Computed values

substrate-free HfO2 film with a thickness of 10 cation layers, cut parallel to the (011) plane of the polar Pca21 crystal, polar axis: c, adsorbates: none by r2SCAN+rVV10 (remark: not checked against measurements; it may have no barrier to the lower form; only metastable) => layer-averaged bond length for cation layer 1 (layer 1 at the positive polar face) 2.068 angstrom, layer-averaged bond length for cation layer 2 (layer 1 at the positive polar face) 2.136 angstrom, layer-averaged bond length for cation layer 3 (layer 1 at the positive polar face) 2.103 angstrom, layer-averaged bond length for cation layer 4 (layer 1 at the positive polar face) 2.119 angstrom, layer-averaged bond length for cation layer 5 (layer 1 at the positive polar face) 2.115 angstrom, layer-averaged bond length for cation layer 6 (layer 1 at the positive polar face) 2.120 angstrom
freestanding (111)-oriented monoclinic ZrO2 (P21/c) thin film with a thickness of 5 cation layers, NH3 coverage of 1 per 49 Å² on each side by r2SCAN+rVV10 (remark: not checked against measurements) => mean nearest-neighbor cation–anion distance in cation layer 1 from the surface (two-face average) 2.131 angstrom, mean nearest-neighbor cation–anion distance in cation layer 2 from the surface (two-face average) 2.139 angstrom, mean nearest-neighbor cation–anion distance in cation layer 3 from the surface (two-face average) 2.141 angstrom
freestanding (001)-oriented monoclinic Hf0.5Zr0.5O2 (P21/c) thin film with a thickness of 6 cation layers, Hf and Zr ordered on alternate planes, 1 peroxide-forming O added to each side of the 27 Å² slab cell by r2SCAN+rVV10 (remark: not checked against measurements) => avg. bond length (cation layer no. 1 from the higher-vacuum-level surface) 2.099 angstrom, avg. bond length (cation layer no. 2 from the higher-vacuum-level surface) 2.135 angstrom, avg. bond length (cation layer no. 3 from the higher-vacuum-level surface) 2.133 angstrom, avg. bond length (cation layer no. 4 from the higher-vacuum-level surface) 2.131 angstrom, avg. bond length (cation layer no. 5 from the higher-vacuum-level surface) 2.129 angstrom, avg. bond length (cation layer no. 6 from the higher-vacuum-level surface) 2.113 angstrom